* trigonal Pb<sub>3</sub>Zn<sub>3</sub>S<sub>5</sub>Te in P3m1, #156: PET-OMAD-S (machine-learned potential) formation energy from the elements -0.4 eV per atom